SevenNet-0 (machine-learned potential) predicts that Hf3Co2Si2Ge (Cmc21) has a transverse speed of sound in a polycrystal of 2.071 km/s and an elastic Debye temperature of 278.8 K.

GW (G0W0 from r2SCAN) gives a neutral P-on-Al antisite (site 2 of 2) in Ga4Al2N5P (R3) (24-atom cell) a theoretical widest gap near the Fermi level of 1.421 eV and a theoretical gap between filled and empty levels of 1.421 eV.

DFT-LDA gives Hf at the Y position (Hf(Y)) in YInSe2 (R-3m) (substituted fraction x = 1/7) (remark: doubtful) a net spin moment of the cell of 0.000 μB and a largest spin moment on one atom of 0.000 μB.

DFT-LDA gives a neutral Te-site vacancy (V(Te)) (site 2 of 8) in SnGeSb4Te8 (Pm) (pure-element reservoirs, 28-atom supercell) (remark: doubtful: it includes the strain energy of another functional's geometry) a formation energy of 1.6 eV.

r2SCAN meta-GGA gives Hf2Zr4S3 (P-1) a mean distance from Hf to its 3 nearest neighbours of 2.579 Å.

HSE06 hybrid DFT predicts that Sc5SiTe5 (C2/m) has a theoretical band gap of 0.0 eV.

HSE12s gives MgAg2SnTe3Se (Cm) (remark: doubtful: it includes the strain energy of another functional's geometry) an energy of mixing from MgAg2SnTe4 and MgAg2SnSe4 in the I-42m structure of 6.733 meV/atom.

N12 gives the TiTaMoCo (110) surface (F-43m) (8.7 Å slab) a work function of 4.2 eV.

r2SCAN meta-GGA gives Ba at the La position (Ba(La)) in CaLa2CoBi (P2/m) (substituted fraction x = 1/12) a lattice constant a of 5.107 Å, a lattice constant b of 5.179 Å, a lattice constant c of 5.591 Å, a mean distance from the doped site to its 2 nearest neighbours of 2.866 Å and a change in volume per atom of 1.397 %.

PET-MAD-S 1.6 (machine-learned potential) gives In2ZrCl6 (C2/m) (remark: doubtful) a volume of 29 Å³/atom.

r2SCAN meta-GGA predicts that BaGa2Se2Te2 (Cccm) has a lattice constant a of 6.581 Å, a lattice constant b of 11.92 Å and a lattice constant c of 11.80 Å.

HSE06 hybrid DFT predicts that neutral Sb on the Ga site (Sb(Ga)) in Pb3Ga3Ge2SbO14 (P321) (46-atom simulation cell) has a mean outward shift of the defect site's first shell of neighbours of 0.026 Å and a largest shift of a host atom of 1.314 Å.

OFR2 gives YZnPS (R-3m) a hole mass (harmonic mean over directions) of 0.324 m_e.

MS-PBEl gives Si at the Cu position (Si(Cu)) in infinite-layer CaCuO2 (substituted fraction x = 1/8) a density of states within about 0.4 eV of the Fermi level of 0.196 states/eV per atom.

HSE06 hybrid DFT gives Bi at the Pd position (Bi(Pd)) in SrPdPt2O6 (Cmmm) (substituted fraction x = 1/4) (remark: doubtful: a missing or small moment may come from starting with too little spin, or none) a theoretical gap between filled and empty levels of 0.000 eV.

DFT (PBEsol) predicts that the Bi2SbTe (11-20) surface (R-3m) (13.8 Å slab) has a theoretical band gap of 0.0 eV.

DFT (PBEsol) predicts that F at the O position (F(O)) in Eu2OI2 (Ibam) (substituted fraction x = 1/6) has a lattice constant a of 7.154 Å, a lattice constant b of 12.65 Å, a lattice constant c of 6.275 Å, a mean distance from the doped site to its 4 nearest neighbours of 2.489 Å and a change in volume per atom of -0.748 %.

DFT (PBEsol) predicts that the IrSbAs (001) surface (P21/c) (8.8 Å slab) has a surface energy of 1.3 J/m2.

HSE06 hybrid DFT gives Mg at the Ag position (Mg(Ag)) in AgBi2O3F (P21/m) (substituted fraction x = 1/4) a theoretical widest gap near the Fermi level of 2.328 eV and a theoretical gap between filled and empty levels of 0.000 eV.

r2SCAN+rVV10 gives Cr at the Hg position (Cr(Hg)) in α-HgS (substituted fraction x = 1/12) a substitution energy of -0.6 eV.

r2SCAN meta-GGA predicts that CrAsTe (Pca21) has a magnetic moment of 1.0 μB/atom.

DFT (PBEsol) gives a slab model of the (110) surface of Au8Ag (~12 Å slab cut parallel to the {100} planes of the cubic parent structure) a lattice constant a of 4.093 Å, a lattice constant b of 12.21 Å, a mean distance to the nearest neighbour of 2.858 Å and a height between the outermost atoms of 10.13 Å.

PBEsol+SOC predicts that InSnBr3 (R-3) (remark: doubtful) has an electron effective mass of 0.70 m_e.

HSE06 hybrid DFT gives the BaCa2Sn (001) surface (Cmcm) (9.0 Å slab) a work function of 2.4 eV.